First-principles data

Crystal & Symmetry & Method & Alloy formation enthalpy from the R-3m parent compounds Cs$_5$CuBi$_2$ and K$_5$CuBi$_2$ [meV atom⁻¹] \\
\hline
CsK4CuBi2 & R-3m & HSE06 & -6.949 \\